When Rb2NiI5 in I4mm is calculated with r2SCAN+U+rVV10, the density of electronic states at εF is 0.086 per eV per atom.
We ran r²SCAN on Ba2GdPaO6 in C2/m and found that its hole eff. mass (7° from bc-plane normal) is 0.92 mₑ, its effective hole mass along a direction tilted 7° from the c axis is 1.5 mₑ and its hole effective mass along b is 1.6 mₑ.
We ran r²SCAN on V12Ga3Si in Pmmm and found that its V 3d projected DOS at the Fermi level (states/eV per V atom) is 1.35, its Ga 4s projected DOS at the Fermi level (states/eV per Ga atom) is 0.023, its Ga 4p projected DOS at the Fermi level (states/eV per Ga atom) is 0.34 and its Si 3p projected DOS at the Fermi level (states/eV per Si atom) is 0.20.
We ran r2SCAN+rVV10 on Ba12Pd5Pt in C2/m and found that its second-order elastic constant C46 is -2.2 GPa.
When Co3Ni4 in I4/mmm is calculated with r²SCAN, the product of resistivity and electron mean free path along the least favourable axis is 8.92 ×10⁻¹⁶ Ω m² and the degree of spin polarization of the current is 49 %.
We ran r²SCAN on Ba2RhCu3Sb4 in P-4m2 and found that its average Bader volume of Ba is 25.8 Å3, its average Bader volume of Rh is 22.1 Å3, its average Bader volume of Cu is 16.6 Å3 and its average Bader volume of Sb is 28.2 Å3.
When C9H10ClN3O5Ru in P-1 is calculated with r2SCAN+rVV10, the hole effective mass along b is 3.6 mₑ.
We ran r²SCAN on Ti2Ta3Ru in P6_3/mmc and found that its L* is 79, its a* is 5, its CIELAB yellow-blue coordinate b* is 3 and its metric chroma C*ab is 6.
We ran r2SCAN+U on CeMn(AsO4)2 in I-4m2 and found that its B/G is 2.76, its vl is 6.13 km s⁻¹, its transverse elastic wave velocity vt is 3.03 km s⁻¹, its Debye sound velocity vD is 3.40 km s⁻¹, its Debye temp. is 431 K and its minimum lattice thermal conductivity is 1.2 W/m-K.
When Sc8P3OS4 in R-3m is calculated with r²SCAN, the Sc 3d projected DOS at the Fermi level (states/eV per Sc atom) is 0.65, the P 3p projected DOS at the Fermi level (states/eV per P atom) is 0.059, the O 2p projected DOS at the Fermi level (states/eV per O atom) is 0.047 and the S 3p projected DOS at the Fermi level (states/eV per S atom) is 0.065.
We ran r²SCAN on Mn4Al3 in C2/m and found that its calculated electronic band gap is 0.0 eV.
We ran r²SCAN on BaAg5Sn7 in Imm2 and found that its average Bader volume of Ba is 27.1 Å3, its average Bader volume of Ag is 20.8 Å3 and its average Bader volume of Sn is 26.4 Å3.
When Mn6Co5Ru in Immm is calculated with r²SCAN, the plasma frequency ωp is 2.93 eV, the rms band velocity at the Fermi level is 2.18 ×10⁵ m/s, the figure of merit ρ0λ is 15.0 ×10⁻¹⁶ Ω m², the minimum plasma frequency is 2.89 eV, the largest intraband plasma frequency is 2.97 eV and the electrical resistivity times electron mean free path (ρ·λ) for transport along the best axis is 14.4 ×10⁻¹⁶ Ω m².
When ordered Mg1.5Zn3.5Au in R-3m is calculated with r²SCAN, the Zn–Zn nearest-neighbor distance is 2.54 Å, the shortest Au–Zn bond length is 2.68 Å, the shortest Mg–Au bond length is 2.97 Å and the shortest Mg–Zn bond length is 2.98 Å.
We ran r²SCAN on KBePO4 (potassium beryllium phosphate) in Pna2_1 and found that its me* is 0.56 mₑ.
We ran r²SCAN on PdIn2Sn2 in I4_1/amd and found that its density of states at the Fermi level with spin-orbit coupling is 0.45 per eV per atom.